Within RPBE on r2SCAN geometries, one impact of a neutral 25 eV Ar atom on F-exchanged α-quartz SiO$_2$(0001) (9.7 geminal silanols per nm², 6.3 OH→F exchanges per nm²) (incident along the normal, aimed at a point 0.1 Å from the highest Si atom, on a line that passes 1.10 Å from F 0.1 Å above the top and 1.50 Å from O 0.4 Å below the top, slab at 0 K, at the moment of the greatest force on the projectile) (remark: not checked against measurements; one trajectory, not a mean) is found to have a potential energy relative to the slab at rest and the projectile at infinity of 9.47 eV.

Within r2SCAN+rVV10 on r2SCAN geometries, one impact of a neutral 35 eV Ar atom on (2×1)-reconstructed silicon (100) surface with one bromine atom bonded to each dimer atom (incident along the normal, aimed at a point 0.1 Å from the highest atom, which is Br, on a line that passes 0.10 Å from Br 2.1 Å above the top and 0.70 Å from Si at the top, slab at 0 K, at the moment of the greatest force on the projectile) (remark: not checked against measurements; one trajectory, not a mean) is found to have a potential energy relative to the slab at rest and the projectile at infinity of 24.41 eV.